Simulation summary

Task: estimate the GGA-PBEsol result for the orthorhombic PtGe(001) surface (12.2 Å thick).
Answer: N(E) within ~0.2 eV of E$_{F}$ 0.354 states/eV per atom

Q: What does GGA-PBE give for La$_{2}$ScInO$_{6}$ (P2$_{1}$/c)?
A: The average electron effective mass is 0.58 mₑ.

Task: estimate the GGA-PBE result for the Zr$_{4}$CAs$_{4}$(100) surface (I4/mmm) (4.6 Å thick).
Answer: electron affinity χ 3.8 eV

Task: estimate the SevenNet-0 (machine-learned potential) result for the neutral cadmium vacancy in a sheet of CdCl$_{2}$ (36-atom cell, Cd-rich growth conditions).
Answer: energy of formation 3.5 eV

Task: estimate the r2SCAN meta-GGA result for Cd3HgSe4 (Pc).
Answer: volume per atom 29 A^3/atom

Task: estimate the MACE-MPA-0 (machine-learned potential) result for the In$_{4}$GaAlN$_{6}$(010) surface (Cm) (5.1 Å thick).
Answer: surface formation energy 1.6 J/m2

Q: What does GGA-PBE give for a neutral Hf vacancy in Hf3GeO8 (P-43m) (24-atom cell, from the pure elements)?
A: The energy of formation is 16.5 eV.

Task: estimate the SevenNet-l3i5 (machine-learned potential) result for SnPb3S4 (Pm-3m) (remark: doubtful: the cell and its end members may not have kept one structure).
Answer: mixing energy relative to PbS and SnS in the Fm$\bar{3}$m structure 3.699 meV/atom